Crystal; Symmetry; Case; Functional; Remark; Result
orthorhombic copper germanate; -; Nb(Ge), 1 in 6; r2SCAN+rVV10; "not the ground state; doubtful: two programs disagree under rVV10"; net spin magnetic moment per cell 5 μB
2H-tungsten diselenide; -; Li(W), 1 in 18; r2SCAN+rVV10; doubtful: the moment doesn't fit the electron count, so bands are partly filled on this k-mesh; "net spin magnetic moment per cell 1.993 μB; largest atomic spin magnetic moment 0.167 μB"
Al2O3; Cm; neutral Al vacancy, 30-atom cell; DFT-PBEsol; -; "net spin magnetic moment per cell 3 μB; largest atomic spin magnetic moment 0.848 μB"
In5GaP2As4; P3m1; neutral V(As) (site 2 of 4), 48-atom cell; DFT-PBEsol; doubtful; "net spin magnetic moment per cell 0.333 μB; largest atomic spin magnetic moment 0.026 μB"